First-principles data

Calculations on SrCu2Al (R-3m, No. 166) with DFT (r2SCAN) (remark: without LO-TO splitting) yield a top zone-centre optical mode of 325 1/cm. Calculations on MnGaGe (P4/nmm, No. 129) ((100)-plane biaxial strain: -3.6%) with PET-OMat-S (machine-learned potential) (remark: without LO-TO splitting) yield a top zone-centre optical mode of 290 1/cm. With DFT (r2SCAN), we obtain for YCoH6 (R-3m, No. 166) (remark: without LO-TO splitting) a top zone-centre optical mode of 2052 1/cm. With PET-OMat-S (machine-learned potential), we obtain for CdTa3B8 (P6/mmm, No. 191) (remark: without LO-TO splitting) a top zone-centre optical mode of 834 1/cm. With DFT (r2SCAN), we obtain for Ta5W (P4/mmm, No. 123) (remark: without LO-TO splitting) a top zone-centre optical mode of 177 1/cm. With DFT-PBEsol, we obtain for Hf2Nb2C3N (Pmmm, No. 47) (remark: without LO-TO splitting) a top zone-centre optical mode of 698 1/cm. Calculations on K2HgTe (Fm-3m) with PET-OMat-S+D3(BJ) (machine-learned potential) (remark: without LO-TO splitting) yield a top zone-centre optical mode of 121 1/cm. Calculations on BeHg5Se4Te2 (P3m1) with DFT (r2SCAN) (remark: without LO-TO splitting) yield a top zone-centre optical mode of 464 1/cm. With DFT-PBEsol, we obtain for CaTl2SiSe4 (I-42m, No. 121) (remark: without LO-TO splitting) a top zone-centre optical mode of 389 1/cm. Calculations on SiTe2 (silicon ditelluride) (I-42d, No. 122) (+1.6% [001] uniaxial strain) with DFT (r2SCAN) (remark: without LO-TO splitting) yield a top zone-centre optical mode of 376 1/cm. Calculations on ZrMoGe2Si2 (C2/m, No. 12) with DFT-PBEsol (remark: without LO-TO splitting) yield a top zone-centre optical mode of 312 1/cm. With DFT (r2SCAN), we obtain for SrCuGe (P6_3/mmc, No. 194) ((11-20)-plane biaxial strain: -0.8%) (remark: without LO-TO splitting) a top zone-centre optical mode of 226 1/cm. Calculations on ordered Ga0.25Al0.75As (P-3m1, No. 164) with DFT (r2SCAN) (remark: without LO-TO splitting) yield a top zone-centre optical mode of 367 1/cm. Calculations on KAlSe2O8 (C2/m, No. 12) with SevenNet-0 (machine-learned potential) (remark: without LO-TO splitting) yield a top zone-centre optical mode of 920 1/cm. With hybrid DFT (HSE06), we obtain for TiTaNbIr (F-43m, No. 216) ((001)-plane biaxial strain: -1%) (remark: without LO-TO splitting) a top zone-centre optical mode of 264 1/cm. With PET-OMAD-S (machine-learned potential), we obtain for SrCd2Al3 (P6/mmm, No. 191) (remark: without LO-TO splitting) a top zone-centre optical mode of 302 1/cm.